Calculated properties

TlClO4 (thallous perchlorate) (space group Pnma, no. 62) was studied in r²SCAN, where its root-mean-square displacement of Tl along one axis at 0 K equals 0.049 Å, its root-mean-square displacement of Cl along one axis at 0 K equals 0.056 Å and its root-mean-square displacement of O along one axis at 0 K equals 0.084 Å. Free holes in benitoite-type BaSi4O9 was studied in HSE06 with spin–orbit coupling, where its Seebeck coefficient at 600 K and a carrier concentration of 1e+18 cm⁻³ equals 759 μV K⁻¹, its Seebeck coefficient at 600 K and a carrier concentration of 1e+19 cm⁻³ equals 560 μV K⁻¹, its Seebeck coefficient at 600 K and a carrier concentration of 1e+20 cm⁻³ equals 363 μV K⁻¹ and its Seebeck coefficient at 600 K and a carrier concentration of 1e+21 cm⁻³ equals 172 μV K⁻¹. Within r²SCAN, Li7NbO6 (space group R3) is found to have a hole effective mass in the Fröhlich model of 2.4 m₀ and an electron Fröhlich mass of 4.4 m₀. Within r²SCAN with spin–orbit coupling, free holes in orthorhombic strontium zirconium trioxide (space group Pnma, no. 62) is found to have a Seebeck coefficient at 600 K and a carrier concentration of 1e+18 cm⁻³ of 863 μV K⁻¹, a Seebeck coefficient at 600 K and a carrier concentration of 1e+19 cm⁻³ of 664 μV K⁻¹, a Seebeck coefficient at 600 K and a carrier concentration of 1e+20 cm⁻³ of 466 μV K⁻¹ and a Seebeck coefficient at 600 K and a carrier concentration of 1e+21 cm⁻³ of 269 μV K⁻¹. Ca1 F8 In2 (space group C2/m, no. 12) (at 300 kelvin) was studied in r²SCAN, where its a-axis lattice thermal conductivity of a single 100 nm grain equals 2.3 W/(m K), its lattice contribution to the thermal conductivity along b within one grain of size 100 nm equals 2.2 W/(m K) and its κ_L ∥ c (within one 100 nm grain) equals 1.7 W/(m K). Ba1 Mn1 O8 P2 (space group P-3, no. 147) (at 600 kelvin) was studied in r²SCAN+U, where its percentage ratio of third-order to harmonic forces under classical thermal sampling equals 19, its 4ph percentage of the scattering rate of heat-carrying modes equals 17 and its Wigner coherence term as a percentage of total κ_L equals 20. Al1 Cu4 (space group P213, no. 198) (at 300 kelvin) was studied in r²SCAN, where its median mean free path of heat-carrying phonons equals 19 nm, its median speed of heat-carrying phonons equals 2.5 km s⁻¹ and its median phonon scattering time for heat-carrying modes equals 6.0 ps. Within r²SCAN, Ir1 P1 Se1 (space group Pca21, no. 29) is found to have a r.m.s. amplitude of vibration of iridium parallel to the a axis at 298 K of 0.047 Å, a b-axis RMS displacement of Ir at 298 K of 0.048 Å, an rms thermal displacement of Ir atoms parallel to c at 298 K of 0.047 Å, a r.m.s. amplitude of vibration of phosphorus parallel to the a axis at 298 K of 0.055 Å, a b-axis RMS displacement of P at 298 K of 0.055 Å and an rms thermal displacement of P atoms parallel to c at 298 K of 0.055 Å.